Crystal & Symmetry & Case & Method & Ionization potential [eV] \\
\hline
orthorhombic MgB$_2$C$_2$(1 1 2) surface & Cmce & half a layer of B$_4$C$_2$ termination above C, from the bulk band edges & DFT-r2SCAN & 4.87 \\
monoclinic Bi$_4$FeS$_7$(3 1 $\bar{1}$) surface & C2/m & S termination above Bi, from the bulk band edges & DFT-r2SCAN & 4.44 \\
tetragonal Sr$_2$Ca$_2$P$_2$O(1 0 3) surface & I4/mmm & half a layer of Sr$_2$Ca termination above P, from the bulk band edges & DFT-HSE06 & 2.21 \\
cubic BaSrHfSnO$_6$(1 0 0) surface & F$\bar{4}$3m & HfSnO$_4$ termination above BaSrO$_2$, from the bulk band edges & DFT-r2SCAN & 5.76 \\
NiAl2O4 & P4122 & (110) surface, ending in half a plane of Al over Ni2Al2O6, from the bulk band edges & DFT-HSE06 & 6.51 \\
monoclinic B$_2$S$_3$ (diboron trisulfide) & P2$_1$/c & (1 0 1) face, S (out of BS) termination above B (out of BS), S, BS, B$_4$S$_6$, BS, S, BS, BS and S, from the bulk band edges & DFT-HSE06 & 6.88 \\
orthorhombic BaY$_2$NiO$_5$(0 1 0) surface & Immm & 2 O termination above BaY$_2$NiO, from the bulk band edges & DFT-HSE06 & 6.18 \\
tetragonal CuFe$_2$InSe$_4$(0 0 1) surface & I$\bar{4}$2m & half a layer of Fe termination above 2 Se, from the bulk band edges & DFT-r2SCAN & 5.44 \\
trigonal Sr$_3$MnSn$_2$O$_9$(10$\bar{1}$0) surface & P$\bar{3}$m1 & half a layer of O termination above SrSnO, 2 O and SrSnO, from the bulk band edges & r2SCAN+U & 6.94 \\
FeCrO3 & R-3 & (10-11) surface, ending in O over Fe, from the bulk band edges & r2SCAN+U & 6.13 \\
monoclinic Cu$_2$Ga$_2$Se$_3$S(1 1 $\bar{1}$) surface & C2 & CuGaSeS termination above Cu, from the bulk band edges & DFT-HSE06 & 5.70 \\
Ti2Pt2GaBi & I-42d & (112) surface, ending in half a plane of Ti over Ti and Pt, from the bulk band edges & DFT-HSE06 & 3.80 \\